Simulation summary

Q: What does r²SCAN+rVV10 give for Rb6I2BrCl2 (#12)?
A: The number of electrons in occupied 4p states per Rb atom is 6.0, the barycentre of the filled part of the Rb 4p band referenced to the Fermi energy is -13.24 eV, the number of electrons in occupied 5p states per I atom is 5.7, the barycentre of the filled part of the I 5p band referenced to the Fermi energy is -4.29 eV, the number of electrons in occupied 4p states per Br atom is 5.8 and the barycentre of the filled part of the Br 4p band referenced to the Fermi energy is -4.88 eV.

Task: estimate the r2SCAN meta-GGA result for Hf2ZrRh3 (#164).
Answer: volume per atom 17.5 Å³ per atom

Q: What does r²SCAN+rVV10 give for Tl3NpSb3S8 (#166)?
A: The ΔH_f is -0.66 eV atom⁻¹.

Q: What does r2SCAN meta-GGA give for Y3Ru2Si4 (#12)?
A: The interband contribution to ε_2 at 0.5 eV is 40, the interband contribution to ε_2 at 0.75 eV is 40, the interband contribution to ε_2 at 1 eV is 31, the interband contribution to ε_2 at 1.25 eV is 25, the interband contribution to ε_2 at 1.5 eV is 18 and the interband contribution to ε_2 at 2 eV is 14.

Task: estimate the r2SCAN meta-GGA result for Sr3Sc2IrO9 (#164).
Answer: scandium electric field gradient (V_zz) 0.15 ×10²¹ V/m², quadrupole asymmetry parameter for scandium 0.03, magnitude of C_Q(Sc) 0.798 MHz and highest zero-field quadrupole resonance frequency of the Sc nuclei 0.171 MHz

Task: estimate the r2SCAN meta-GGA result for Pd3Au2Ga (#65).
Answer: interband contribution to ε_2 at 3 eV 9.1 and interband contribution to ε_2 at 5 eV 5.8

Task: estimate the r2SCAN meta-GGA result for TiAl12 (#204).
Answer: bulk modulus B 84 GPa

Q: What does r²SCAN+U+rVV10 give for Rb2CdCrCl6 (#139)?
A: The E_hull is 18 meV atom⁻¹ and the volumetric mass density is 3.44 g/cm³.

Q: What does r²SCAN+rVV10 give for AsPS3 (#46)?
A: The E_hull is 155 meV atom⁻¹, the E_coh per atom is 3.23 eV atom⁻¹ and the volumetric mass density is 1.98 g/cm³.

Task: estimate the r²SCAN+rVV10 result for LaPuBr5 (#11).
Answer: volume per atom 31.7 Å³ per atom

Task: estimate the r²SCAN+U result for MgCoSiO4 (Pnma).
Answer: first-order pressure coefficient of the electronic gap -11.2 meV/GPa, theoretical dE_g/d ln V 1.55 eV, theoretical dE_g^dir/d ln V 1.55 eV, volume scaling exponent of the magnetic moment 0.05 and hydrostatic bulk modulus 139 GPa

Task: estimate the r2SCAN meta-GGA result for TiMn2Rh3 (#123).
Answer: bulk resistivity times mean free path along the axis where the product is largest 33.2 ×10⁻¹⁶ Ω m²

Task: estimate the r2SCAN meta-GGA result for ScNiPb (#189).
Answer: average QTAIM charge of Sc 1.52 e, average QTAIM charge of Ni -0.91 e and average QTAIM charge of Pb -0.61 e

Q: What does r2SCAN meta-GGA give for Mg4MnRh5 (#123)?
A: The Fermi-level DOS projected onto Mn 3d orbitals (per eV per Mn atom) is 0.37 and the Fermi-level DOS projected onto Rh 4d orbitals (per eV per Rh atom) is 0.62.

Q: What does r2SCAN meta-GGA give for LaAu5 (F-43m)?
A: The theoretical bandgap is 0.00 eV.

Task: estimate the r²SCAN+rVV10 result for Cs2CeAc2S6 (#12).
Answer: minimum cerium–sulfur bond distance d_min 2.74 angstrom, minimum actinium–sulfur bond distance d_min 2.97 angstrom and minimum cesium–sulfur bond distance d_min 3.53 angstrom

Task: estimate the r²SCAN + spin-orbit coupling result for Cs2ZnSn (#63).
Answer: valence-band spin splitting 0.00 meV, valence-band spin-splitting constant 0.00 eV Å, conduction band spin-splitting energy 0.00 meV and conduction band spin splitting parameter α_c 0.00 eV Å

Task: estimate the r2SCAN meta-GGA result for Ti4O (#47).
Answer: CIELAB lightness L* 81, CIELAB red-green coordinate a* -2, CIELAB yellow-blue coordinate b* 3 and CIE 1976 a,b chroma 4

Task: estimate the HSE06 hybrid DFT result for Ba2SrCr2O8 (#1).
Answer: maximum magnitude of the atomic-sphere moment μ(Cr) 0.77 Bohr magnetons

Task: estimate the r2SCAN meta-GGA result for the 119Sn Mössbauer resonance in Fe2Ni9Sn (#123).
Answer: δ(Sn) relative to CaSnO3 or SnO2 1.38 mm/s, Sn Mössbauer ΔE_Q -0.21 mm/s, tin electric field gradient (V_zz) 2.50 ×10²¹ V/m² and quadrupole asymmetry parameter for tin 0.00

Q: What does r2SCAN meta-GGA give for Ca2YRuO6 (#7)?
A: The a-axis electron effective mass is 6.4 m_0, the electron effective mass along b is 7.6 m_0 and the m_e* (⊥ ab) is 16 m_0.

Q: What does r2SCAN meta-GGA give for ordered LaGe1.5Si0.5 (#44)?
A: The real part of the dielectric constant at a wavelength of 633 nm is -7.1 and the dielectric loss factor ε″ at 633 nm wavelength is 19.

Task: estimate the r2SCAN meta-GGA result for Ba3Pd2Sn4 (#12).
Answer: bulk modulus B 42 GPa

Task: estimate the r2SCAN meta-GGA result for NbVMo2 (Pmma).
Answer: real part of the dielectric constant at a wavelength of 633 nm -2.4 and dielectric loss factor ε″ at 633 nm wavelength 27